Simulation summary

BEEF-vdW gives Au at the Mo position in layered hexagonal MgMoN2 (1-in-8 replacement) a substitution energy of 8.79 eV.
PBEsol predicts that Er substituting for Y in Y2NiAs2 [P63/mmc] (1 in 12) has a substitution energy of 0.17 eV.
LDA predicts that Ge at the P position in Al3 N2 P1 [I-4m2] (1-in-9 replacement) (remark: doubtful: it includes the strain energy of another functional's geometry) has a substitution energy of 2.15 eV.
r2SCAN predicts that Pb at the Al position (site 1 of 2) in D022 TaAl3 (1-in-27 replacement) has a substitution energy of 2.80 eV.
PET-MAD-S 1.6 (machine-learned potential) predicts that Mg at the W position in delta-WN [P-6m2] (1-in-18 replacement) has a substitution energy of -2.89 eV.
PBEsol gives Si at the Al position (site 3 of 3) in intermetallic Au8Al3 [R-3c] (1-in-12 replacement) a substitution energy of 1.45 eV.
SevenNet-l3i5 (machine-learned potential) predicts that Se at the F position in F1 La1 S1 [P-6m2] (1-in-18 replacement) has a substitution energy of 6.48 eV.
MACE-MPA-0 (machine-learned potential) gives Na at the Ti position in rhombohedral BaTiO3 (1-in-7 replacement) a substitution energy of 8.86 eV.
HSE06 predicts that Pd substituting for Pt in Pt2B [P63/mmc] (1 in 16) (remark: doubtful: it includes the strain energy of another functional's geometry) has a substitution energy of -0.09 eV.
rev-vdW-DF2 predicts that Mg substituting for Sc (11-fold site) in Sc6WSb2 [P31m] (1 in 18) (remark: doubtful: it includes the strain energy of another functional's geometry) has a substitution energy of 0.93 eV.
SCAN+rVV10 predicts that Ca substituting for Sr in Sr2Pt3Ga4Sn [P-4m2] (1 in 8) (remark: doubtful: it includes the strain energy of another functional's geometry) has a substitution energy of 0.02 eV.
r2SCAN gives N at the Se position (next to 1 Ga and 3 Ni) in nickel gallium selenide (Ni5GaSe8) [I-4m2] (1-in-16 replacement) a substitution energy of 2.10 eV.
PBEsol predicts that Ag at the Ru position (site 2 of 3) in intermetallic Ru5Rh2Al7 [P2/m] (1-in-10 replacement) has a substitution energy of 0.43 eV.
LDA predicts that Cl at the I position in Br2 I1 Zr1 [Ama2] (1-in-8 replacement) has a substitution energy of -0.78 eV.
r²SCAN+D4 predicts that Cl substituting for Se (next to 4 Zn) in MgZn2SSe2 [Imm2] (1 in 10) (remark: doubtful: it includes the strain energy of another functional's geometry) has a substitution energy of 1.54 eV.
PBEsol predicts that Li at the Ta position in M-type LuTaO4 [C2/c] (1-in-4 replacement) has a substitution energy of 12.21 eV.